A (100) surface slab of NaSbZn (~9 Å thick, outermost Zn replaced by Sn) was studied in DFT-LDA, where its electron affinity equals 3.72 eV.
A sheet of WSeS [P-3m1] (2 layers) was studied in HSE06@PBE, where its electron affinity equals 3.95 eV.
C (111) [Fd-3m, No. 227] (H-capped slab of thickness 4.1 Å) was studied in DFT (r2SCAN), where its electron affinity equals 0.66 eV.
Measurements on TeZn (F-43m) find an electron affinity of 3.5 eV (300 K). zinc-blende TeZn (110) (12.9 Å thick) was studied in DFT (PBEsol), where its electron affinity equals 3.46 eV.
Within MS2, the (010) surface of RbBSe3 [P21/c] (12.3 Å film) is found to have an electron affinity of 1.81 eV.
Within DFT (PBEsol), Al2O5Si (001) [Cmcm, No. 63] (13.6 Å thick) is found to have an electron affinity of 2.96 eV.
Within DFT (PBE), CGe4PbSi3Sn (010) [Cm, No. 8] (3.9 Å thick) is found to have an electron affinity of 4.27 eV.
Within DFT (PBEsol), Ga2InSb3 (100) [I-4m2, No. 119] (8.9 Å thick) is found to have an electron affinity of 4.05 eV.